| Compound | Symmetry | System | Method | γ_surf [J m⁻²] |
|---|---|---|---|---|
| Ba10In12OSe9 | Cm | (001) surface | r²SCAN+rVV10 | 0.24 |
| monoclinic Li-Pd-Be compound Li₂Pd₂Be | Pm, no. 6 | (101̄)-oriented surface | r²SCAN | 0.88 |
| rhombohedral La-Ru-Ir compound La₁₂RuIr₆ | R3̄, no. 148 | (101̄1)-oriented surface | r²SCAN | 0.86 |
| tetragonal RhPt₆Ge (rhodium platinum germanide) | I4mm, no. 107 | (310)-oriented surface | r²SCAN | 1.70 |